At the r²SCAN+rVV10 level, P4132 Ta3Al2C(110)/Fd-3m Bi2Ir2O7(110), fit 2 shows a work of separation (WoS) of 4.59 J/m^2, a minimum interfacial distance of 1.81 angstrom and a contact potential difference Φ(film) − Φ(substrate) of -0.404 eV.
According to HSE06+SOC, Si0.65625Ge0.21875Sn0.125/Ge on Ge(001) has a band offset CBM(second layer) − CBM(first layer) of 0.309 eV, a band offset VBM(first layer) − VBM(second layer) of -0.318 eV, a calculated band gap Eg of the first layer of 0.724 eV and a calculated band gap Eg of the second layer of 0.716 eV.
At the r²SCAN+rVV10 level, R-3c Zr3O(0001)/Pmc21 InGaN2(010) [wurtzite (10-10)] (remark: this method failed a lab check: work of separation) shows a work of separation (WoS) of 3.88 J/m^2.
According to r²SCAN+rVV10 with HSE06 band edges, I-42d MgGeAs2(001) grown on P63/mmc AgAlO2(10-10) has a band offset VBM(film) − VBM(substrate) of 1.92 eV and a band offset CBM(film) − CBM(substrate) of 0.555 eV.